formula  symmetry  case  method  ionisation energy [eV]  experiment
VNiSi  F-43m  (110) surface, 7.8 Å film  PBE  4.79  -
lithium orthothiophosphate (Li3PS4)  I-42m  (100) slab, film thickness 5.5 Å  PBEsol  5.70  -
In12TeSe10S  -  sheet  PBEsol  5.95  -
rhodium sesquioxide (Rh2O3)  R-3c  (0001) slab, film thickness 14.0 Å  PBE  4.95  -
CrNbO4  I41md  (110) surface, 4.7 Å film  PBE  5.80  -
Pb3S2Se  P-3m1  (11-20) surface, 8.4 Å film  PBE  4.61  -
α-gallia  R-3c  (0001) slab, film thickness 4.5 Å  PBE0@PBE  7.89  -
zinc-blende GaSb  F-43m  (110) surface, 4.3 Å film  SCAN  4.91  ionisation energy 4.79 eV (single crystal, (110) face, 1x1 surface)